formula & space group & case & functional & remark & surface formation energy [J m-2] \\
\hline
Co6 Ru1 & #148 & (10-11)-oriented surface, thickness t = 4.1 Å & DFT-HSE06 & doubtful: it includes the strain energy of another functional's geometry & 2.1 \\
C1 N4 Zr5 & #71 & (010)-oriented surface, thickness t = 4.6 Å & DFT-PBEsol & - & 1.7 \\
Bi1 Ca1 Cu1 & #186 & (10-10)-oriented surface, thickness t = 11.9 Å & DFT-r2SCAN & - & 0.9 \\
CoNi & P-3m1 & (10-11) surface, 4.1 Å film & PET-OMat-S (machine-learned potential) & - & 2.6 \\
Cd1 Te2 Zn1 & #26 & (110)-oriented surface, thickness t = 7.7 Å & DFT-HSE06 & - & 0.2 \\
K2Ti2O5 (potassium dititanate) & #12 & (010)-oriented surface, thickness t = 3.8 Å & r²SCAN+D3(BJ)-ATM & doubtful: it includes the strain energy of another functional's geometry & 0.6 \\
CoTiO3 (cobalt(II) titanate) & #148 & (0001)-oriented surface, thickness t = 18.4 Å & DFT-PBEsol & - & 0.9 \\
N2 Ta1 Y1 & #166 & (10-10)-oriented surface, thickness t = 4.6 Å & r²SCAN+SOC & doubtful: it includes the strain energy of another functional's geometry & 2.2 \\
C4 Ge1 Si3 Sn2 & #44 & (010)-oriented surface, thickness t = 6.9 Å & DFT-PBEsol & - & 1.3 \\
Si1 Ta1 & #198 & (001)-oriented surface, thickness t = 5.0 Å & DFT-HSE06 & doubtful: it includes the strain energy of another functional's geometry & 2.3 \\
FeRhCu2 & I-4m2 & (100) surface, 7.3 Å film & MACE-MPA-0 (machine-learned potential) & - & 1.7 \\
Co8 Ti1 & #139 & (110)-oriented surface, thickness t = 10.5 Å & MEAM (force field) & - & 2.2 \\
B6 Hf1 V2 & #191 & (10-10)-oriented surface, thickness t = 9.1 Å & DFT-PBEsol & - & 3.7 \\
Al2 Mg2 Zn3 & #12 & (010)-oriented surface, thickness t = 10.2 Å & PBEsol+D3(BJ) & doubtful: it includes the strain energy of another functional's geometry & 1.4 \\
O4 Sn1 Zr1 & #15 & (001)-oriented surface, thickness t = 7.6 Å & DFT-HSE06 & - & 1.1 \\
CaPd2Au4 & I4/mmm & (101) surface, 12.7 Å film & DFT-PBEsol & - & 1.3 \\